First-principles data

When Al4P2S3 in P-6m2 is calculated with r2SCAN+D3(BJ) (remark: doubtful: it includes the strain energy of another functional's geometry), the ΔE$_f$ is -0.61 eV/atom. We ran PBE on lithium gallium telluride (LiGaTe$_2$) in R3m and found that its ΔE$_f$ is -0.55 eV/atom. When Cu3RhCo2Al6 in Cmmm is calculated with WC (remark: doubtful: it includes the strain energy of another functional's geometry), the ΔE$_f$ is -0.47 eV/atom. When Pb$_2$MgMoO$_6$ in I4/m is calculated with PBE, the ΔE$_f$ is -1.78 eV/atom.